First-principles data

At the PET-OMat-S (machine-learned potential) level, AlWO4 [Cmmm] (uniaxial ε_[001] = -4.5%, ε_⊥ = 0) (remark: doubtful: it relaxed to a cell whose proportions differ from the given one's by over 8%) shows an energy relative to the unstrained cell of 22.88 meV/atom and a uniaxial stress, positive in tension of -15.54 GPa.
According to PBEsol, BiSbGeO5 [Cm] (under uniaxial strain of +2.4% in the [001] direction) has an energy relative to the unstrained cell of 2.618 meV/atom and a uniaxial stress, positive in tension of 2.405 GPa.
At the vdW-DF3-opt1 level, PtSr2H4 [I4/mmm] (biaxial ε_∥ = +2%, (001) plane) shows an energy relative to the unstrained cell of 3.176 meV/atom and a mean in-plane stress, positive in tension of 1.880 GPa.
At the PBEsol+D3(BJ) level, Al2AsSb [P-4m2] (under uniaxial strain of -1% in the [110] direction) shows an energy relative to the unstrained cell of 0.498 meV/atom and a uniaxial stress, positive in tension of -0.596 GPa.
According to LDA, Zn2Ge2P2SbAs [P1] (biaxial ε_∥ = +0.8%, (001) plane) has an energy relative to the unstrained cell of 0.996 meV/atom and a mean in-plane stress, positive in tension of 0.896 GPa.
According to r2SCAN, PbMg2SiSb4 [I-4] (biaxial ε_∥ = +0.8%, (001) plane) has an energy relative to the unstrained cell of 0.663 meV/atom and a mean in-plane stress, positive in tension of 0.396 GPa.
At the r2SCAN-L level, delafossite silver indium oxide [R-3m] (biaxial ε_∥ = +0.8%, (11-20) plane) shows an energy relative to the unstrained cell of 1.472 meV/atom and a mean in-plane stress, positive in tension of 1.989 GPa.
According to r2SCAN, 2H-CuYO2 [P63/mmc] (sheared by +3.6% between the [11-20] and [1-100] axes) has an energy relative to the unstrained cell of 3.797 meV/atom and a shear stress of 2.206 GPa.
According to r2SCAN+SOC, InBiO2 [P63/mmc] (-3.6% biaxial strain in the (11-20) plane) (remark: doubtful) has an energy relative to the unstrained cell of 32.20 meV/atom.
At the PBEsol level, SrBaAsI [R3m] (under biaxial strain of +1.6% in the (11-20) plane, other dimensions fixed) shows an energy relative to the unstrained cell of 3.359 meV/atom and a mean in-plane stress, positive in tension of 0.959 GPa.
At the SevenNet-l3i5 (machine-learned potential) level, ZrTl2F6 [P-3m1] (biaxial ε_∥ = +2%, (0001) plane) shows an energy relative to the unstrained cell of 1.745 meV/atom and a mean in-plane stress, positive in tension of 0.706 GPa.
At the r2SCAN level, wurtzite-kesterite silver zinc tin sulfide (biaxial ε_∥ = +1.5%, (001) plane) shows an energy relative to the unstrained cell of 2.644 meV/atom and a mean in-plane stress, positive in tension of 1.232 GPa.
According to PBEsol, Ag2GeS3 [Cc] (biaxial ε_∥ = +0.5%, (010) plane) has an energy relative to the unstrained cell of 0.280 meV/atom and a mean in-plane stress, positive in tension of 0.419 GPa.
According to PBEsol, cadmoselite (cadmium selenide) (biaxial ε_∥ = +0.5%, (10-10) plane) has an energy relative to the unstrained cell of 0.180 meV/atom and a mean in-plane stress, positive in tension of 0.346 GPa.
According to PET-MAD-S 1.6+D3(BJ) (machine-learned potential), Sr2RuH6 [Fm-3m] (+3% biaxial strain in the (001) plane, other dimensions held) has an energy relative to the unstrained cell of 8.654 meV/atom and a mean in-plane stress, positive in tension of 3.662 GPa.
According to r2SCAN, PdRb2H6 [Fm-3m] (under uniaxial strain of +0.8% in the [110] direction) has an energy relative to the unstrained cell of 0.066 meV/atom and a uniaxial stress, positive in tension of 0.152 GPa.